- rutile GeO2 (space group P42/mnm), Mn on Ge's site, charge 0, spin 3/2, about D2h symmetry, nucleus: Mn with 6 O at 1.88 to 1.91 Å, part of the defect and with the most spin: r²SCAN on HSE06 geometries spin density integrated over the atom's Voronoi cell 2.797 electrons
- zinc-blende SiGe (space group F-43m), Pd on Si's site, an ordered alloy, charge -1, spin 1/2, about C1 symmetry, nucleus: Pd with 4 Ge at 2.39 to 2.42 Å, part of the defect and with the most spin: HSE06 (remark: not the lowest state that a search found; the ground state is unsure; sensitive to the k-mesh) spin density integrated over the atom's Voronoi cell 0.235 electrons, local p-channel spin population (PAW-sphere projection) 0.028 electrons, d-projected spin magnetization within the atom's PAW sphere 0.111 electrons
- 3C-SiC (space group F-43m), P on Si's site next to a vacancy of C, 3C polytype, charge 0, spin 1/2, about Cs symmetry, nucleus: P with 3 C at 1.86 Å, part of the defect, 3.19 Å from the atom with the most spin: HSE06 spin density integrated over the atom's Voronoi cell 0.017 electrons, local p-channel spin population (PAW-sphere projection) 0.001 electrons, d-projected spin magnetization within the atom's PAW sphere 0.003 electrons
- baddeleyite (zirconium dioxide), nitrogen-lanthanum pair (NO–LaZr), charge +1, spin 1/2, on the O site with 3 Zr at a mean 2.09 Å, about C1 symmetry, nucleus: La with 6 O at 2.24 to 2.44 Å and 1 N at 2.94 Å, part of the defect, 2.94 Å from the atom with the most spin: DD-PBE0 on HSE06 geometries spin density integrated over the atom's Voronoi cell 0.001 electrons
- HfZrO4 (HZO) (space group Pc), tungsten-carbon pair (WHf–CO), polar orthorhombic phase, Hf and Zr in alternate (001) planes, charge -1, spin 1/2, on the O site with 1 Hf and 2 Zr at a mean 2.11 Å, about C1 symmetry, nucleus: Zr with 7 O at 2.04 to 2.24 Å, 3.41 Å from the atom with the most spin: r²SCAN on HSE06 geometries spin density integrated over the atom's Voronoi cell 0.009 electrons
- sinoite (disilicon dinitride oxide), phosphorus-aluminum pair (PSi–AlSi), charge -1, spin 1/2, about C1 symmetry, nucleus: Si with 1 O at 1.62 Å and 3 N at 1.70 to 1.72 Å, 3.03 Å from the atom with the most spin: DD-PBE0 on HSE06 geometries (remark: this charge is never the stable one) spin density integrated over the atom's Voronoi cell 0.011 electrons
- baddeleyite-type hafnia, zirconium-nitrogen pair (ZrHf–NO), charge 0, spin 1/2, on the O site with 3 Hf at a mean 2.08 Å, about C1 symmetry, nucleus: Hf with 6 O at 2.06 to 2.26 Å and 1 N at 2.11 Å, 2.11 Å from the atom with the most spin: PBEsol on HSE06 geometries (remark: this charge is never the stable one) spin density integrated over the atom's Voronoi cell 0.007 electrons
- cubic indium phosphide (space group F-43m), vacancy-phosphorus pair (VIn–PIn), charge 0, spin 1/2, about Cs symmetry, nucleus: In with 4 P at 2.55 to 2.58 Å, 2.55 Å from the atom with the most spin, mean of 2 alike: PBEsol on HSE06 geometries (remark: a lower, rearranged state exists) spin density integrated over the atom's Voronoi cell 0.009 electrons
- hexagonal gallium nitride, iridium substitutional on gallium (IrGa), charge 0, spin 1, about Cs symmetry, nucleus: Ir with 4 N at 2.02 to 2.13 Å, part of the defect and with the most spin: PBEsol on HSE06 geometries spin density integrated over the atom's Voronoi cell 1.096 electrons
- hafnon (hafnium silicate), manganese substitutional on hafnium (MnHf), charge -2, spin 5/2, about D2d symmetry, nucleus: Mn with 8 O at 2.17 to 2.42 Å, part of the defect and with the most spin: HSE06 spin density integrated over the atom's Voronoi cell 4.693 electrons, l = 0 projected spin population in the atom's PAW sphere 0.017 electrons, local p-channel spin population (PAW-sphere projection) 0.016 electrons, d-projected spin magnetization within the atom's PAW sphere 4.595 electrons
- A-type lanthana, vacancy-hafnium pair (VLa–HfLa), charge +1, spin 1/2, about C1 symmetry, nucleus: La with 7 O at 2.26 to 2.81 Å, 3.35 Å from the atom with the most spin: PBEsol on HSE06 geometries (remark: a lower, rearranged state exists) spin density integrated over the atom's Voronoi cell 0.007 electrons
- cubic gallium phosphide, vacancy-sulfur pair (VGa–SP), charge 0, spin 1, about C3v symmetry, nucleus: Ga with 4 P at 2.36 Å, 4.59 Å from the atom with the most spin, mean of 6 alike: DD-PBE0 on HSE06 geometries spin density integrated over the atom's Voronoi cell -0.001 electrons